DFT (LDA) predicts that AsCu3Se4 (space group P-43m) (1.5 GPa) has a near-Fermi-level density of states (DOS, window half-width ≈ 0.2 eV) of 0.383 states/eV per atom.

GLLB-SC gives Ba2NBr (space group R-3m) a calculated direct gap Eg,dir of 2.762 eV.